Calculated properties

O vacancy close to the interface of a HfO2/SiO2 gate stack on Si0.75Ge0.25(001) biaxially strained to match Si, 2.5 Å inside the amorphous SiO2 layer from interface 1, the top (001) Si0.75Ge0.25 face, 2 Si neighbours bonded
functional: HSE06
remark: one site in one model; this method missed its lab check
effective correlation energy U_eff at charge state +1: -2.08 eV

non-polar orthorhombic (Pbcn) Hf0.5Zr0.5O2 with N on 1.56% of the anion sites and F on 1.56% of the anion sites, zero external stress, random alloy modelled by one Hf16Zr16O62NF SQS
functional: r2SCAN+rVV10
V per cation: 36.68 Å^3

(0001)-oriented α-Al2O3 with its surface hydroxylated to 15.3 bridging OH per nm², C atom (in C4H10AlO2; bonded to 3 H and O) of the adsorbed product of the step O-AlMe(OiPr)* + H2O2 → O-Al(OMe)(OiPr)* + H2O (earlier: AlMe2(OiPr) monomer binds at O-H and loses Me as CH4), adsorbed at an areal density of 0.73/nm²
functional: r2SCAN ΔSCF on r2SCAN+rVV10 geometries
remark: not checked against measurements; the product may have lower forms
chemical shift of the carbon 1s binding energy relative to carbon bound to 3 H and Al in dimethylaluminium isopropoxide vapour: 0.66 eV
initial-state part of the C 1s shift (relative to C bonded to 3 H and Al in gaseous AlMe2(OiPr)): 1.06 eV
C 1s CLS, final-state part, vs. C bonded to 3 H and Al in AlMe2(OiPr)(g): -0.40 eV

amorphous GaZnO_x (Ga/Zn = 2/1), Ga atom (neighbours O at 1.84, 1.85 and 1.97 Å; H at 1.56 Å; nearest metal Zn at 3.06 Å; 1.56 Å from the defect) at interstitial H (charge -1; as H on metal; nearest metals Ga at 1.6 Å, Ga at 2.0 Å, Ga at 2.5 Å, Ga at 3.1 Å and Zn at 3.4 Å)
functional: LAK on r2SCAN geometries
remark: such values missed their lab check; a learned potential made the glass; usually not the lowest form at this charge; the sign means little, as η is near 1
⁷¹Ga quadrupolar coupling constant C_Q: 18.3 MHz
asymmetry ηQ of the quadrupole coupling tensor: 0.94